Simulation summary

Fr4AuCl3 [Cmmm], neutral Fr interstitial, 32-atom cell / DFT-r2SCAN (remark: doubtful) / cell spin magnetic moment 0.500 μ_B / largest atomic spin magnetic moment 0.032 μ_B
ZrRuFeSn [F-43m], neutral Fe-on-Sn antisite (Fe_Sn), supercell of 32 atoms / DFT-r2SCAN (remark: doubtful: the moment doesn't fit the electron count, so bands are partly filled on this k-mesh) / cell spin magnetic moment 4.918 μ_B / largest atomic spin magnetic moment 3.374 μ_B
Li5NbO5 [C2/c], neutral Nb-on-Li antisite (Nb_Li) (site 1 of 3), supercell of 44 atoms / MS1 / cell spin magnetic moment 2 μ_B / largest atomic spin magnetic moment 1.064 μ_B
Cs2LiTlCl6 [Fm-3m], neutral Cs monovacancy (V_Cs), supercell of 30 atoms / DFT (LDA) (remark: doubtful) / cell spin magnetic moment 0.320 μ_B / largest atomic spin magnetic moment 0.054 μ_B
ZnSiO3 [Ibam], Sb substituting for Si, 1 in 12 / DFT-PBEsol / cell spin magnetic moment 1 μ_B / largest atomic spin magnetic moment 0.184 μ_B
WMo2VTe8 [P-6m2], neutral vanadium-on-Te antisite (site 1 of 4), supercell of 36 atoms / r2SCAN+rVV10 / cell spin magnetic moment 3.901 μ_B / largest atomic spin magnetic moment 1.459 μ_B
InAlTe3 [Cc], Cd substituting for Al, 1 in 6 / DFT-PBEsol (remark: doubtful) / cell spin magnetic moment 0.224 μ_B / largest atomic spin magnetic moment 0.049 μ_B
K2NiF4-type calcium orthosilicate, vanadium substitutional on Si, 1 out of 9 / DFT-PBEsol / cell spin magnetic moment 1 μ_B / largest atomic spin magnetic moment 0.777 μ_B
AgTl2CrCl6 [C2/m], neutral Cl self-interstitial (Cl_i), supercell of 30 atoms / r2SCAN+rVV10 / cell spin magnetic moment 8 μ_B / largest atomic spin magnetic moment 2.740 μ_B
PtN2O2 [R-3m], Co substitutional on Pt (Co_Pt), 1 out of 7 / r2SCAN+rVV10 / cell spin magnetic moment 5 μ_B / largest atomic spin magnetic moment 3.068 μ_B
Ba2LaRuO6 [P-1], Sr substitutional on Ba (Sr_Ba), 1 out of 6 / DFT-r2SCAN (remark: not the ground state) / cell spin magnetic moment 9 μ_B / largest atomic spin magnetic moment 1.823 μ_B
Sc5InN6 [Pmmm], neutral N self-interstitial (N_i), supercell of 48 atoms / r2SCAN+D3(BJ) / cell spin magnetic moment 1 μ_B / largest atomic spin magnetic moment 0.195 μ_B
HfZr2SnSe8 [P-3m1], V substituting for Sn, 1 in 4 / rVV10 (remark: doubtful: the moment doesn't fit the electron count, so bands are partly filled on this k-mesh) / cell spin magnetic moment 1.222 μ_B / largest atomic spin magnetic moment 1.032 μ_B
Cd6STe5 [P3m1], neutral Cd monovacancy (V_Cd) (site 4 of 6), supercell of 36 atoms / r2SCAN+D4 (remark: doubtful) / cell spin magnetic moment 0.284 μ_B / largest atomic spin magnetic moment 0.051 μ_B
InAl5As3Sb3 [P3m1], neutral Al-on-Sb antisite (site 3 of 3), 36-atom cell / DFT (LDA) (remark: doubtful: the moment doesn't fit the electron count, so bands are partly filled on this k-mesh) / cell spin magnetic moment 0.665 μ_B / largest atomic spin magnetic moment 0.058 μ_B
Mg6SnO8 [Fm-3m], Cu substitutional on Mg (Cu_Mg), 1 out of 24 / optB86b-vdW+U / cell spin magnetic moment 0.998 μ_B / largest atomic spin magnetic moment 0.759 μ_B